Computed values

Task: estimate the rVV10 result for BiSbAs2O8 (Pm).
Answer: a-axis lattice constant 4.823 angstrom, lattice parameter b 7.244 angstrom and length of lattice vector c 5.212 angstrom